1. BaPt₂P₃ (P2₁/c), Ir incorporated on the Pt sublattice (Ir_{Pt}) (site 1 of 3), 1 in 8: r2SCAN theoretical energy gap between occupied and unoccupied states 0.000 eV
2. Ba3W2O9 (R-3c), Hf substituting for Ba, 1 in 6: PBEsol substitution energy 3.6 eV
3. TaNb₃S₈ (Imm2): rev-vdW-DF2 DOS within ~0.4 eV of EF 0.692 states/eV per atom, TaS₂–NbS₂ mixing energy (P63/mmc endmembers as reference) -0.866 meV per atom
4. MgCu4Zn3 (P4/mmm), Ga substituting for Zn (site 3 of 3), 1 in 12: HSE06 DOS within ~0.4 eV of EF 0.219 states/eV per atom